First-principles data

Compound	Symmetry	Method	Result
Li4CdO3	R-3m, No. 166	DFT-r2SCAN	electron density of states mass 0.62 m_e; effective density of conduction states at 300 K 1.2e+19 per cm³; distance to the next conduction band 3.24 eV; hole mass 2.1 m_e; hole density of states mass 4.6 m_e; effective density of valence states at 300 K 2.5e+20 per cm³
K2LiNbO4	P2_1/c, No. 14	DFT-r2SCAN	electron density of states mass 0.61 m_e; effective density of conduction states at 300 K 1.2e+19 per cm³; distance to the next conduction band 0.80 eV; hole mass 25 m_e; hole density of states mass 24 m_e; effective density of valence states at 300 K 2.9e+21 per cm³
niobium tetraiodide	Cmc2_1, No. 36	r²SCAN+rVV10	electron density of states mass 2.5 m_e; effective density of conduction states at 300 K 9.9e+19 per cm³; distance to the next conduction band 0.00 eV; hole mass 1.0 m_e; hole density of states mass 2.8 m_e; effective density of valence states at 300 K 1.2e+20 per cm³
BaCeAuSe2S	Cmcm	r²SCAN+rVV10	electron density of states mass 1.0 m_e; effective density of conduction states at 300 K 2.7e+19 per cm³; distance to the next conduction band of its spin 0.03 eV; hole density of states mass 29 m_e; effective density of valence states at 300 K 3.9e+21 per cm³; distance to the next valence band of its spin 0.00 eV
Rb6O2Se	P31m, No. 157	r²SCAN+rVV10	electron density of states mass 0.35 m_e; effective density of conduction states at 300 K 5.2e+18 per cm³; distance to the next conduction band 2.19 eV; hole mass 18 m_e; hole density of states mass 9.8 m_e; effective density of valence states at 300 K 7.7e+20 per cm³
Zn2NiMn3O8	C2/m, No. 12	r²SCAN+U	electron density of states mass 0.97 m_e; effective density of conduction states at 300 K 2.4e+19 per cm³; distance to the next conduction band of its spin 0.62 eV; distance to the conduction bottom of the other spin 1.24 eV; hole mass 2.0 m_e; hole density of states mass 1.3 m_e
beta-magnesium dichloride	P-3m1, No. 164	r²SCAN+rVV10	electron density of states mass 0.38 m_e; effective density of conduction states at 300 K 5.9e+18 per cm³; distance to the next conduction band 1.33 eV; hole mass 1.6 m_e; hole density of states mass 3.1 m_e; effective density of valence states at 300 K 1.4e+20 per cm³
BiVSbO6	C2/c, No. 15	r²SCAN+U	electron density of states mass 3.4 m_e; effective density of conduction states at 300 K 1.6e+20 per cm³; distance to the next conduction band of its spin 0.00 eV; distance to the conduction bottom of the other spin 0.62 eV; hole mass 1.6 m_e; hole density of states mass 0.99 m_e
Li8MnO6	R-3, No. 148	r²SCAN+U	electron density of states mass 4.7 m_e; effective density of conduction states at 300 K 2.5e+20 per cm³; distance to the next conduction band of its spin 0.19 eV; distance to the conduction bottom of the other spin 1.08 eV; hole mass 3.4 m_e; hole density of states mass 3.8 m_e
Ba11W4O23	P1	DFT-r2SCAN	electron density of states mass 3.2 m_e; effective density of conduction states at 300 K 1.4e+20 per cm³; distance to the next conduction band 0.02 eV; hole mass 26 m_e; hole density of states mass 13 m_e; effective density of valence states at 300 K 1.2e+21 per cm³
Zn2PuBr8	C2/m, No. 12	r²SCAN+rVV10	electron density of states mass 9.6 m_e; effective density of conduction states at 300 K 7.5e+20 per cm³; distance to the next conduction band of its spin 0.27 eV; hole mass 2.0 m_e; hole density of states mass 2.9 m_e; effective density of valence states at 300 K 1.2e+20 per cm³
C16H16N4O3	P-1, No. 2	r²SCAN+rVV10	electron density of states mass 13 m_e; effective density of conduction states at 300 K 1.2e+21 per cm³; distance to the next conduction band 0.00 eV; hole mass 27 m_e; hole density of states mass 10 m_e; effective density of valence states at 300 K 8.4e+20 per cm³
NaPuGe2Br8	P2/m, No. 10	r²SCAN+rVV10	electron density of states mass 11 m_e; effective density of conduction states at 300 K 9.2e+20 per cm³; distance to the next conduction band of its spin 0.02 eV; distance to the conduction bottom of the other spin 1.29 eV; hole density of states mass 18 m_e; effective density of valence states at 300 K 1.9e+21 per cm³
Li2VF5	C2/c, No. 15	r²SCAN+U	electron density of states mass 36 m_e; effective density of conduction states at 300 K 5.4e+21 per cm³; distance to the next conduction band of its spin 1.21 eV; hole density of states mass 28 m_e; effective density of valence states at 300 K 3.7e+21 per cm³; distance to the next valence band of its spin 0.07 eV
C8H9FN6O	P-1, No. 2	r²SCAN+rVV10	electron density of states mass 4.8 m_e; effective density of conduction states at 300 K 2.6e+20 per cm³; distance to the next conduction band 0.01 eV; hole mass 2.6 m_e; hole density of states mass 2.5 m_e; effective density of valence states at 300 K 1e+20 per cm³
Na2RhCuH6	P-3m1, No. 164	DFT-r2SCAN	electron density of states mass 1.1 m_e; effective density of conduction states at 300 K 2.9e+19 per cm³; distance to the next conduction band 1.32 eV; hole mass 1.1 m_e; hole density of states mass 2.3 m_e; effective density of valence states at 300 K 8.8e+19 per cm³